## OH⁻-induced cleavage of the Si-C bond of SiF<sub>3</sub>-C<sub>6</sub>H<sub>5</sub> in water (cluster model of an as-deposited or plasma-treated low-k film), 3 additional explicit water molecules, 1 M etchant, associative mechanism
ωB97M-V/C-PCM//B3LYP-D4 results
remark: this method missed its lab check
Gibbs energy of the first intermediate relative to the separated reactants (adduct, 25 °C): -66.5 kJ/mol
Gibbs energy of the second transition state relative to the separated reactants (Si-O forms, 25 °C): -30.8 kJ/mol
Gibbs energy of the second intermediate relative to the separated reactants (adduct, 25 °C): -32.0 kJ/mol
Gibbs energy of the third transition state relative to the separated reactants (Si-C breaks and H transfer, 25 °C): 58.8 kJ/mol
Gibbs energy of the product complex relative to the separated reactants (25 °C): -163.9 kJ/mol

## H<sub>2</sub>PO<sub>4</sub>⁻-induced splitting of MoO<sub>2</sub>(OH)-OMoO<sub>2</sub>OH (MoO<sub>3</sub> model cluster) at its Mo–O bond under aqueous conditions, plus 3 explicit H2O, etchant conc. 1 M, route beginning with attachment of the incoming group to the metal
ωB97M-V/SMD//B3LYP-D4 results
remark: this method missed its lab check; includes the metal's uptake of water; the metal may hold too few waters; forms with a further bridge, which can be much lower, were left out
Gibbs energy of the first intermediate relative to the separated reactants (with the bond whole and a new group other than water on the metal, 25 °C): -38.4 kJ/mol
Gibbs energy of the second transition state relative to the separated reactants (H transfer, 25 °C): -6.7 kJ/mol
Gibbs energy of the second intermediate relative to the separated reactants (with the bond whole and a new group other than water on the metal, 25 °C): -32.3 kJ/mol
Gibbs energy of the third transition state relative to the separated reactants (Mo-O breaks, 25 °C): -8.4 kJ/mol

## the aqueous cleavage of the Si-C bond of SiF3-CF3 (a cluster model of a low-k film, as made or after a plasma) by F⁻, 3 further explicit waters, etchant at 1 mol/L, associative path
ωB97M-V/C-PCM//B3LYP-D4 results
remark: this method missed its lab check
Gibbs energy of the first intermediate relative to the separated reactants (adduct, 25 °C): -87.4 kJ/mol
Gibbs energy of the second transition state relative to the separated reactants (Si-O forms, 25 °C): -77.5 kJ/mol
Gibbs energy of the second intermediate relative to the separated reactants (adduct, 25 °C): -103.9 kJ/mol
Gibbs energy of the third transition state relative to the separated reactants (Si-C breaks and H transfer, 25 °C): 10.4 kJ/mol
Gibbs energy of the product complex relative to the separated reactants (25 °C): -184.1 kJ/mol

## aqueous Si-Ge scission with F⁻ as the etching species (SiF<sub>3</sub>-Ge(GeH<sub>3</sub>)<sub>3</sub> cluster for SiGe), 3 additional explicit water molecules, 1 M etchant, associative mechanism
ωB97M-V/SMD//B3LYP-D4 results
remark: this method missed its lab check
Gibbs energy of the first intermediate relative to the separated reactants (adduct, 25 °C): -20.6 kJ/mol
Gibbs energy of the second transition state relative to the separated reactants (Si-O forms, 25 °C): -2.1 kJ/mol
Gibbs energy of the second intermediate relative to the separated reactants (adduct, 25 °C): -16.5 kJ/mol
Gibbs energy of the third transition state relative to the separated reactants (Si-Ge breaks, 25 °C): 5.9 kJ/mol
Gibbs energy of the third intermediate relative to the separated reactants (with the bond broken and a new group on the center, 25 °C): -5.1 kJ/mol
Gibbs energy of the fourth transition state relative to the separated reactants (H transfer, 25 °C): -2.6 kJ/mol

## the aqueous cleavage of the Si-H bond of Si(OSiH3)3-H (a cluster model of silicon's native oxide) by OH⁻, 3 further explicit waters, etchant at 1 mol/L, associative path
ωB97M-V/C-PCM//B3LYP-D4 results
remark: this method missed its lab check
Gibbs energy of the first intermediate relative to the separated reactants (adduct, 25 °C): 3.1 kJ/mol
Gibbs energy of the second intermediate relative to the separated reactants (with the bond broken and a new group on the center, 25 °C): 14.1 kJ/mol

## the aqueous cleavage of the Si-O bond of Si(OSi(OH)3)2F-OSi(OH)3 (a cluster model of SiO2) by OH⁻, 3 further explicit waters, etchant at 1 mol/L, associative path
PBE0-D3(BJ)/SMD//B3LYP-D4 results
remark: this method missed its lab check
Gibbs energy of the first intermediate relative to the separated reactants (adduct, 25 °C): 6.5 kJ/mol
Gibbs energy of the second intermediate relative to the separated reactants (adduct, 25 °C): -32.2 kJ/mol
Gibbs energy of the third transition state relative to the separated reactants (Si-O breaks, 25 °C): -7.0 kJ/mol

## H<sub>3</sub>PO<sub>4</sub>-induced splitting of Si(GeH<sub>3</sub>)(OH)<sub>2</sub>-GeH<sub>3</sub> (SiGe model cluster) at its Si–Ge bond under aqueous conditions, 3 additional explicit water molecules, 1 M etchant, associative mechanism
ωB97M-V/SMD//B3LYP-D4 results
remark: this method missed its lab check
Gibbs energy of the first intermediate relative to the separated reactants (adduct, 25 °C): 56.5 kJ/mol

## the aqueous cleavage of the Si-O bond of SiF3-OSiH3 (a cluster model of SiO2) by HF with H3PO4, 3 further explicit waters, etchant at 1 mol/L, its parts already together, associative path
ωB97M-V/SMD//B3LYP-D4 results
remark: this method missed its lab check
Gibbs energy of the first intermediate relative to the separated reactants (adduct, 25 °C): -2.8 kJ/mol

## aqueous-phase Al–O bond scission in the Al<sub>2</sub>O<sub>3</sub> cluster model Al(OH)<sub>2</sub>(H<sub>2</sub>O)-OAl(OH)<sub>2</sub>(H<sub>2</sub>O) by HO<sub>2</sub>⁻ without O–O cleavage in the anion, plus 3 explicit H2O, etchant conc. 1 M, route beginning with attachment of the incoming group to the metal
LC-ωPBE-D3(BJ)/SMD//B3LYP-D4 results
remark: this method missed its lab check; includes the metal's uptake of water; the metal may hold too few waters; forms with a further bridge, which can be much lower, were left out
Gibbs energy of the first intermediate relative to the separated reactants (with the bond whole and a new group other than water on the metal, 25 °C): -24.1 kJ/mol

## the aqueous cleavage of the Si-Si bond of SiF3-SiH2SiH3 (a cluster model of silicon) by F⁻, 3 further explicit waters, etchant at 1 mol/L, associative path
ωB97M-V/SMD//B3LYP-D4 results
remark: this method missed its lab check
Gibbs energy of the first intermediate relative to the separated reactants (adduct, 25 °C): -28.1 kJ/mol
Gibbs energy of the second transition state relative to the separated reactants (Si-O forms, 25 °C): -7.3 kJ/mol
Gibbs energy of the second intermediate relative to the separated reactants (adduct, 25 °C): -13.5 kJ/mol
Gibbs energy of the third transition state relative to the separated reactants (Si-Si breaks, 25 °C): 40.5 kJ/mol
Gibbs energy of the third intermediate relative to the separated reactants (with the bond broken and a new group on the center, 25 °C): 19.7 kJ/mol
Gibbs energy of the fourth transition state relative to the separated reactants (2 H transfers, 25 °C): 19.9 kJ/mol